Calculated properties

We ran RPBE on r2SCAN geometries on the recoil ejection of H from the surface of rearranged form of amorphous HfO2 with F, then modified (added HF: 0.8 per nm²) (H coordinated to 1 O of the surface, topmost atom 2.64 Å higher, H kicked straight out along the normal, lateral cell area 1.19 nm², 0 K) (remark: not checked against measurements; a learned potential made the glass) and found that its rigid dissociation energy for loss of neutral H (no atoms relaxed) is 5.11 eV.
We ran HSE06-D3(BJ)//r2SCAN+rVV10 on the reaction O-H* + SnMe(NMe2)3 → O-SnMe(NMe2)2* + HNMe2 (first ligand exchange) on hydroxylated α-cristobalite SiO2(101) (single silanols, 4.9 OH/nm²) (1.63 nm² surface cell) (remark: r2SCAN+rVV10 missed its lab check on barriers; a barrierless path may exist) and found that its activation energy Ea measured from the adsorbed state is 0.17 eV, its TS energy relative to isolated reactants is -1.25 eV, its reverse activation energy relative to the adsorbed products is 0.64 eV and its overall barrier Eb (biggest climb from any state to a downstream state, up to and including desorption) is 0.43 eV.